DFT results

r²SCAN+rVV10 run on OH on an otherwise clean Nb(110) surface, molecular adsorbate, areal density 0.81 nm⁻² finished: total Bader charge summed over the adsorbate atoms, net of nuclear charge = -0.73 e, adsorbate-induced work function change = -0.36 eV, adsorbate spin magnetic moment from Hirshfeld partitioning (absolute value) = 0.00 Bohr magnetons
rev-vdW-DF2 run on Ti(CH3)2Cp2 adsorbed on Si-terminated C54-TiSi2(111) precovered with 3.9 N(CH3)2 per nm², slab area 1.82 × 10⁻¹⁴ cm² per cell (remark: this method missed its lab check on clean surfaces; the search may have missed a lower arrangement of the layer) finished: adsorption energy (negative values indicate binding) = -0.55 eV, change in adsorption energy relative to the clean surface (positive = weaker binding) = 0.12 eV